First-principles data

Within r2SCAN on HSE06 geometries, strontium replacing hafnium adjacent to the oxygen vacancy in monoclinic hafnium(IV) oxide (charge +1, spin 1/2, on the O site with 3 Hf at a mean 2.08 Å, about C1 symmetry, nucleus: Hf with 7 O at 2.05 to 2.19 Å, 2.06 Å from the atom with the most spin) (remark: this charge is never the stable one) is found to have an integrated spin magnetization in the atom's Voronoi volume of -0.021 electrons.

The band of the bend of CH bonded to two C and Co (mixed with the skeletal bend at CH bonded to two C and Co; the 6th highest in wavenumber of 6 such; 5 modes per cell) at the reacting site after the step CoCp(CO)2 → Co(C5H5)(CO)* + CO* on bare Ru(0001) (1.0 nm² cell) was studied in GGA-PBEsol (remark: such values missed their lab check in r2SCAN+rVV10; the product may have lower forms), where its intensity-weighted band center in the harmonic approximation equals 807 1/cm.

The reaction Mg-O-H* + AlMe3 → Mg-O-AlMe2* + CH4 (next cycle's ligand exchange; following O-H* + MgCp2 → O-Mg(C5H5)* + CpH and then O-Mg(C5H5)* + H2O → O-Mg(OH)* + CpH; the grafted Mg is bonded to two O and one OH of the surface) on (101) face of α-cristobalite (SiO<sub>2</sub>) bearing 4.9 single silanols (≡Si–OH) per square nanometre (slab area 1.63 nm² per cell) was studied in transition-state theory on r2SCAN+rVV10 (remark: this method missed its lab check on barriers; other bonds change too; the reference surface relaxed to a lower form; the starting fragment isn't quite the equation's; the surface rearranged as it relaxed), where its log10 of the rate constant (s⁻¹) for reaction from the adsorbed state at 100 °C equals -1.2, its log10 of the rate constant (s⁻¹) for reaction from the adsorbed state at 200 °C equals 1.8, its log10 of the rate constant (s⁻¹) for reaction from the adsorbed state at 300 °C equals 3.7 and its log10 of the rate constant (s⁻¹) for reaction from the adsorbed state at 400 °C equals 5.0.

An O atom (in C2H5O; bonded to C, and to Si of the surface) of reacted EtOH (split into C2H5O (on Si) and H (on C)) on non-passivated (11-20) surface of 4H-SiC (at a coverage of 0.93/nm²) was studied in PBEsol ΔSCF on r2SCAN+rVV10 geometries (remark: not checked against measurements; other products may be lower), where its O 1s core-level binding-energy shift from O bonded to H and C in ethanol vapor equals -2.20 eV.

interstitial Hf in amorphous ZrB<sub>2</sub> (largest-void insertion with ionic relaxation, mean of the per-site values) was studied in r²SCAN (remark: not checked against measurements; a learned potential made the glass; the glass settled further at some sites), where its heat of solution relative to bulk Hf equals 0.02 eV.

Within PBE0-D3(BJ)//ωB97X-D3(BJ), the gas-phase dissociative ionization e⁻ + ZnEt(SMe) → ZnEt + SMe⁺ (rearranged) + 2 e⁻ (remark: not checked against measurements) is found to have a minimum energy thermochemically required for the reaction at 0 K of 11.25 eV.

outward migration of boron at the Si-terminated (112) face of tetragonal WSi<sub>2</sub> (1.2 B nm⁻², initial state: lowest-energy site 2.15–4.3 Å deep, final state: lowest-energy site ≤ 2.15 Å deep) was studied in rev-vdW-DF2 (remark: not checked against measurements; a lower route may have been missed; the saddle leads to a state with a displaced host atom), where its overall barrier height excluding zero-point energy equals 0.95 eV, its zero-point energy correction to the barrier equals -0.03 eV and its attempt frequency at 300 °C equals 8.1e+12 s⁻¹.

Within rev-vdW-DF2, SiH<sub>3</sub>N(CH<sub>3</sub>)<sub>2</sub>(a) → SiH<sub>2</sub>N(CH<sub>3</sub>)<sub>2</sub>(a) + H(a) on Si-terminated t-MoSi<sub>2</sub>(112) predosed to a coverage of 19.4 Mo atoms/nm² (cell cross-section 1.24 nm^2) (remark: this method missed its lab check on clean surfaces' barriers; the surface itself rearranges; the layer rearranges into a lower form than its reference; an adsorbed state may be short-lived; it may split as it lands; the barrier may be far too high, as the top wasn't joined to the reactant; no saddle, as the path falls straight to the products; further bonds break past the saddle) is found to have an energy of the highest point on the proposed path relative to the adsorbed reactant of 0.44 eV.

One impact of a neutral 25 eV Ne atom on dimerized Si(100) (2×1) with a single F chemisorbed on every dimer atom (impinging along the normal, aimed 0.1 Å from the highest Si, with the line 0.59 Å from an F atom 1.5 Å over the top and 0.10 Å from an Si atom in the top level, surface at 0 K, depths below the host's highest atom (above it negative)) was studied in r2SCAN molecular dynamics (remark: one trajectory, not a mean), where its nearest-neighbor distance d<sub>NN</sub> of the projectile at 32.2 fs equals 1.75 Å, its nearest-neighbor distance d<sub>NN</sub> of the projectile at 48 fs equals 2.05 Å, its nearest-neighbor distance d<sub>NN</sub> of the projectile at 81 fs equals 2.34 Å, its nearest-neighbor distance d<sub>NN</sub> of the projectile at 97.9 fs equals 2.14 Å, its nearest-neighbor distance d<sub>NN</sub> of the projectile at 119.4 fs equals 2.22 Å and its nearest-neighbor distance d<sub>NN</sub> of the projectile at 158.4 fs equals 3.05 Å.

A C atom (in C5CrO5; bonded to O and Cr; one of 5 alike) of the adsorbed product of the step Cr(CO)6 → Cr(CO)5* + CO on hydroxylated α-Al<sub>2</sub>O<sub>3</sub>(0001) surface with 15.3 bridging OH groups per nm² (at a coverage of 0.73/nm²) was studied in PBEsol ΔSCF on r2SCAN+rVV10 geometries (remark: its lab check passed, but had no case like this; the product may have lower forms; less sure, as electrons probably drifted into a level that the hole pulls down), where its C 1s BE (vs. E<sub>vac</sub> of the adsorbate-free surface, one-point calibration to experiment) equals 291.40 eV.

Within RPBE//rev-vdW-DF2, Al(CH2CHCH2)Cl adsorbed on Al-terminated NiAl(100) (remark: the same calculation in rev-vdW-DF2 missed its lab check) is found to have a formation energy relative to Al(s), CH<sub>4</sub>(g), HCl(g) and H<sub>2</sub>(g) of 1.07 eV.

An O atom (neighbours In at 2.08 Å (which has 6 O), In at 2.13 Å (5 O), In at 2.14 Å (6 O)) in amorphous indium gallium zinc oxide with an atomic ratio of In:Ga:Zn = 2:3:1 (pristine, quenched model 1, 1 eV broadening, energies calibrated against the measured ZnO peak) was studied in r2SCAN with a full core hole (remark: such values missed their lab check; a learned potential made the glass), where its rising-edge energy at 0.25 Mb in the O K-edge absorption spectrum equals 531.14 eV, its O K-edge absorption centroid position in the 528–548 eV window equals 538.26 eV, its O K-edge XANES peak energy (peak 1 of 2) equals 532.5 eV and its energy of the 2nd of 2 maxima in the oxygen K-edge X-ray absorption spectrum equals 536.4 eV.

Al on Zr's site next to a vacancy of O in monoclinic ZrO2 (P21/c) (charge 0, spin 1/2, on the O site with 3 Zr at a mean 2.09 Å, about C1 symmetry, nucleus: Zr with 6 O at 2.04 to 2.26 Å, with the most spin) was studied in PBEsol on HSE06 geometries, where its integrated spin magnetization in the atom's Voronoi volume equals 0.321 electrons.

Cl elimination from adsorbed cyclo[CH(SiCl<sub>2</sub>)CHCHCHCH] to cyclo[CH(SiCl)CHCHCHCH]* and Cl* on the C54-TiSi<sub>2</sub>(131) surface terminated by both Si and Ti (axes a < b < c) was studied in optB88-vdW//rev-vdW-DF2 (remark: not checked against measurements), where its reaction energy with each species adsorbed separately equals -0.50 eV.

Within r2SCAN ΔSCF on r2SCAN+rVV10 geometries, a Co atom (in C11H10Co2O5; bonded to 4 C and Co, and to Ir of the surface) of the adsorbed product of the step CCTBA → CO* + C11H10Co2O5* (CCTBA dissociates at its Co-C bond) on bare Ir(111) slab (at a coverage of 0.98/nm²) (remark: its lab check passed, but had no case like this; its calibration, in a metal, may not carry over; the product may have lower forms; less sure for a transition metal in a compound) is found to have a Co 2p3/2 binding energy (referenced to the Fermi level, calibrated to one measured line) of 778.59 eV.

Within PBEsol ΔSCF on HSE06 geometries, a Si atom (bonded to 3 O at 1.60 to 1.63 Å and 1 Si at 2.37 Å; 1.3 Å from the defect's centre; 4.0 Å into the amorphous SiO2 from the interface) at an O vacancy (charge 0; 4.6 Å into the amorphous SiO2 from the interface) in a stack of monoclinic HfO<sub>2</sub>(001) slab supported on non-crystalline SiO<sub>2</sub> (remark: atoms' shifts narrowly missed their lab check; one small model of the interface; the frozen core made Si's shifts 12% too large in test molecules) is found to have an E<sub>B</sub> − ⟨E<sub>B</sub>⟩ for Si 2p (average taken inside the amorphous SiO<sub>2</sub> without the defect) of -1.12 eV, an initial-state term of the Si 2p XPS chemical shift, measured from the mean peak position within the amorphous SiO<sub>2</sub> layer of the model without the defect of -0.61 eV and a final-state contribution to the Si 2p core-level shift relative to the mean line inside defect-free amorphous SiO<sub>2</sub> of -0.51 eV.

Within rev-vdW-DF2, the reaction Hf(cyclo[CCHCHCHCH])(CH3)2(Cp)* → Hf(CH3)2(Cp)* + cyclo[CCHCHCHCH]* on Si-terminated HfSi(210) (axes b < c < a) is found to have a Hf-C bond length in the transition state (breaking bond) of 3.04 Å, a magnitude of the TS imaginary frequency with the slab atoms held fixed of 47 1/cm, a net adsorbate charge at the transition state from Bader analysis of -1.12 e and a ΔZPE‡ (forward) of -0.03 eV.

2H-MoTe2 (P63/mmc) with Nb on 2% of the Mo sites (2.6×10²⁰ cm⁻³) (bulk layered crystal, periodic array of neutral dopants, at the undoped r2SCAN+rVV10 lattice, no spin-orbit coupling) was studied in TASK on r2SCAN+rVV10 geometries (remark: not checked against measurements), where its doped-to-undoped band velocity ratio at the Fermi surface, corrected for supercell band folding equals 0.95, its unfolded-band spectral weight at k<sub>F</sub> equals 79 %, its proportion of the band's wavefunction weight on Nb sites at E = E<sub>F</sub> equals 4.5 % and its fraction of the band on the replaced host atom prior to doping, at the Fermi surface equals 1.4 %.